First-principles data

With DFT-LDA, we obtain for Ba3CaSbTe2Cl (space group Immm) (remark: doubtful: it includes the strain energy of another functional's geometry) an enthalpy of mixing ΔH$_{mix}$ from the I4/mmm end members Ba$_{4}$SbTe$_{2}$Cl and Ca$_{4}$SbTe$_{2}$Cl of 38.39 meV/atom.